Within r2SCAN+SOC, the TaZr2Ge2 (1 0 0) surface (P4/mbm, No. 127) (thickness t = 10.4 Å) is found to have a calculated E_g of 0.00 eV.
Pb2SrO2Cl2 (C2/m, No. 12) was studied in B1WC, where its calculated E_g equals 3.39 eV.
Within PBEsol, K2SiAsP (Ima2, No. 46) is found to have a calculated E_g of 1.04 eV.
Within HSE06, the (110) surface of MgCu2In (Fm-3m) (8.9 Å film) is found to have a calculated E_g of 0.00 eV.
the IrSi (1 0 0) surface (P21/c, No. 14) (thickness t = 16.8 Å) was studied in HSE06, where its calculated E_g equals 0.00 eV.
Within HSE06, the ordered ZnS0.6Se0.4 (1 0 0) surface (Imm2, No. 44) (thickness t = 5.8 Å) is found to have a calculated E_g of 3.26 eV.
Within PBEsol+DMFT, SrNiAs2 (Cmcm) is found to have a calculated E_g of 0.00 eV.
SrCaZnS3 (Cmcm) was studied in GLLB-SC, where its calculated E_g equals 4.52 eV.
A (001)-oriented slab of NbScGe (around 7 Å in thickness, indices relative to the ordered structure's axes) was studied in PBEsol+DMFT, where its calculated E_g equals 0.00 eV.
The (100) surface of BaPb2F5I (P4/nmm) (6.0 Å film) was studied in HSE06, where its calculated E_g equals 4.31 eV.
the ZnPtBa (11-20) surface (P63/mmc, No. 194) (thickness t = 6.6 Å) was studied in optPBE-vdW, where its calculated E_g equals 0.00 eV.
Within r2SCAN, a (11-20)-oriented slab of Y4C2Te (around 7 Å in thickness, indices relative to the ordered structure's axes) is found to have a calculated E_g of 0.00 eV.
Within HSE06, Ni4Fe3Mn3 (P4/mmm, No. 123) is found to have a calculated E_g of 0.00 eV.
A (001)-oriented slab of GaHg2CsSe4 (≈9-Å-thick layer with the outermost Hg substituted by Cu, indices in the ordered crystal's lattice basis) was studied in HISS, where its calculated E_g equals 0.72 eV.
3R-WS2 (R3m, No. 160) was studied in GW (G0W0@r2SCAN), where its calculated E_g equals 1.47 eV. As measured, WS2 (R3m) has an optical gap of 2.07 eV (3R).
The (11-20) surface of NaLi2LaP2 (P-3m1) (10.7 Å film) was studied in HISS, where its calculated E_g equals 1.80 eV.
Within r2SCAN50, KAsH (P1) is found to have a calculated E_g of 4.38 eV.
Within PBEsol, Co6TiSi6 (P6/mmm, No. 191) is found to have a calculated E_g of 0.00 eV.
The (11-20) surface of HfNbInC (P-3m1) (8.1 Å film) was studied in HSE06, where its calculated E_g equals 0.00 eV.
Within PBEsol+DMFT, TiAuAl2 (P4/mmm) is found to have a calculated E_g of 0.00 eV.
In4NP2As (Cm, No. 8) was studied in r2SCAN+rVV10, where its calculated E_g equals 0.00 eV.
Within HSE06, the Zr3SiN (1 0 0) surface (Cmcm, No. 63) (thickness t = 6.9 Å) is found to have a calculated E_g of 0.00 eV.
Within HSE06, the (110) surface of MgZnSi2O6 (C2/c) (12.9 Å film) is found to have a calculated E_g of 5.11 eV.
Within PBEsol0, ordered Rb0.5K0.5MgSb (P4mm, No. 99) is found to have a calculated E_g of 2.40 eV.